## trigonal NiPS (space group No. 156)
PBEsol+DMFT results
maximum PM-phase persistent d-shell moment: 0.008 Bohr magnetons
largest unscreened (instantaneous) d-shell local moment: 1.042 Bohr magnetons
quasiparticle mass renormalisation: 1.067

## tetragonal ordered AuMg0.5Zn0.5 (space group No. 123), in the unit cell of Au2AgZn
LAK results
computed E_g: 0.00 eV